First-principles data

Task: estimate the r2SCAN shifted to the HSE06 gap result for tetragonal CaCuF4 (I4_1/a).
Answer: ordinary index no at 589 nm (E ⊥ c) 1.50 and RI at 589 nm (along c) 1.46

Q: What does r2SCAN shifted to the HSE06 gap give for SrBi2SnO6 (R3)?
A: The ordinary index no at 589 nm (E ⊥ c) is 2.32 and the RI at 589 nm (along c) is 2.26.

Q: What does r2SCAN+rVV10 shifted to the HSE06 gap give for C15H14F2N2O (P21212)?
A: The refractive index for 589 nm light polarised parallel to the a-axis is 1.75, the refractive index at 589 nm for light polarized along b is 1.75 and the RI at 589 nm (along c) is 1.70.

Task: estimate the r2SCAN shifted to the HSE06 gap result for orthorhombic AtCaO2Sb (Cmcm).
Answer: refractive index for 589 nm light polarised parallel to the a-axis 2.49, refractive index at 589 nm for light polarized along b 2.33 and RI at 589 nm (along c) 2.42

Q: What does r2SCAN+U shifted to the HSE06 gap give for trigonal Nb2O9Sr3V (P-3m1)?
A: The ordinary index no at 589 nm (E ⊥ c) is 1.65 and the RI at 589 nm (along c) is 0.87.

Q: What does r2SCAN shifted to the HSE06 gap give for tetragonal CaCu2La2O6 (I4/mmm)?
A: The ordinary index no at 589 nm (E ⊥ c) is 2.59 and the RI at 589 nm (along c) is 2.11.

Task: estimate the r2SCAN shifted to the HSE06 gap result for rhombohedral BiNa2O6Pu (R3).
Answer: ordinary index no at 589 nm (E ⊥ c) 3.45 and RI at 589 nm (along c) 3.02

Task: estimate the r2SCAN+rVV10 shifted to the HSE06 gap result for monoclinic C7H15ClN2O (P2_1).
Answer: refractive index at 589 nm nearly parallel to a* 1.57, refractive index n for 589 nm light polarised at 6° to the c axis 1.58 and refractive index at 589 nm for light polarized along b 1.63

Q: What does r2SCAN shifted to the HSE06 gap+SOC give for tetragonal BaCsO4Pa (I4mm)?
A: The ordinary index no at 589 nm (E ⊥ c) is 1.89 and the RI at 589 nm (along c) is 1.97.

Task: estimate the r2SCAN shifted to the HSE06 gap result for orthorhombic CaCuGdS2Se (Cmcm).
Answer: refractive index for 589 nm light polarised parallel to the a-axis 2.73, refractive index at 589 nm for light polarized along b 2.64 and RI at 589 nm (along c) 2.73

Q: What does r2SCAN+rVV10 shifted to the HSE06 gap give for UBrCl2 (Cmcm)?
A: The refractive index for 589 nm light polarised parallel to the a-axis is 2.29, the refractive index at 589 nm for light polarized along b is 2.11 and the RI at 589 nm (along c) is 2.11.

Task: estimate the r2SCAN+rVV10 shifted to the HSE06 gap result for rhombohedral Br6InPbTl2 (R3).
Answer: ordinary index no at 589 nm (E ⊥ c) 2.16 and RI at 589 nm (along c) 2.19